Calculated properties

Hf5ZrN6 (P-6m2), biaxial ε_∥ = -2%, (0001) plane / DFT (PBEsol) / D(E) averaged from about 0.4 eV below to about 0.4 eV above E_F: 0.266 states/eV per atom / strain energy E_s: 20.22 meV atom⁻¹ / average in-plane stress (σ_xx + σ_yy)/2 (tensile > 0): -13.69 GPa
WPt6Al6 (Cm) / r2SCAN meta-GGA / D(E) averaged from about 0.4 eV below to about 0.4 eV above E_F: 0.369 states/eV per atom
ZrMnSn2 (Pmm2), ↑↓↑↓ spin stacking of (010) planes / DFT (PBEsol) / D(E) averaged from about 0.4 eV below to about 0.4 eV above E_F: 0.714 states/eV per atom / highest spin magnetic moment among all atomic sites: 3.123 μB / ΔE vs. FM start: 26.61 meV per Mn atom
hexagonal Mg2Ni / DFT (PBE) / D(E) averaged from about 0.4 eV below to about 0.4 eV above E_F: 0.508 states/eV per atom
pyrite-type PdS2 (Pa-3) / LAK / D(E) averaged from about 0.4 eV below to about 0.4 eV above E_F: 0.566 states/eV per atom
Ta2Nb2TiMoN6 (P-6) / TPSS / D(E) averaged from about 0.4 eV below to about 0.4 eV above E_F: 0.144 states/eV per atom
Zr4AlN3 (P6_3/mmc), under 10 GPa pressure / DFT-LDA / D(E) averaged from about 0.4 eV below to about 0.4 eV above E_F: 0.241 states/eV per atom
YSc3AlInP6 (Pmm2) / DFT (PBE) / D(E) averaged from about 0.4 eV below to about 0.4 eV above E_F: 0.171 states/eV per atom
PdNiAg2 (Pmmm), ↑↓↑↓ spin stacking of (010) planes / DFT (PBEsol) (remark: doubtful) / D(E) averaged from about 0.4 eV below to about 0.4 eV above E_F: 0.965 states/eV per atom
PbSiGe2 (P3m1) / DFT (PBEsol) / D(E) averaged from about 0.4 eV below to about 0.4 eV above E_F: 0.180 states/eV per atom
TiTaAlC (P-6m2) / DFT (PBEsol) / D(E) averaged from about 0.4 eV below to about 0.4 eV above E_F: 0.351 states/eV per atom
Nb4CN3 (P-3m1) / r2SCAN+D3(BJ)-ATM / D(E) averaged from about 0.4 eV below to about 0.4 eV above E_F: 0.377 states/eV per atom / total-energy difference E − E(ordered P-6m2): -65.40 meV atom⁻¹
MoAl5 (P6_322) / r2SCAN meta-GGA / D(E) averaged from about 0.4 eV below to about 0.4 eV above E_F: 0.180 states/eV per atom
Zr3Si3P8 (P-6), under 15 GPa pressure / DFT (PBE) / D(E) averaged from about 0.4 eV below to about 0.4 eV above E_F: 0.431 states/eV per atom
SnSi4C (Cm), biaxial ε_∥ = -1.5%, (010) plane / DFT (PBEsol) (remark: doubtful) / D(E) averaged from about 0.4 eV below to about 0.4 eV above E_F: 0.111 states/eV per atom
Co5Pd2SiGe3 (P-6m2), at 6 GPa / DFT (PBEsol) / D(E) averaged from about 0.4 eV below to about 0.4 eV above E_F: 0.867 states/eV per atom / spin polarization near E_F: -33.22 % / highest spin magnetic moment among all atomic sites: 1.169 μB